First-principles data

According to HSE06 on r2SCAN+rVV10 geometries, a heterobilayer with PtSe2 on top of polar CuBiP2S6 (√3×√3 on 1×1 cells, rotated by 30°, the polar layer strained to fit, as the polar layer's dipole switches from away from PtSe2 to toward it) (remark: not checked against measurements) has a variation of the valence band offset (VBO), taken as the edge of PtSe2 minus that of the polar layer of -0.286 eV and a mean electrostatic potential shift Δφ at the atoms of PtSe2 minus that at the atoms of the polar layer of 0.380 V.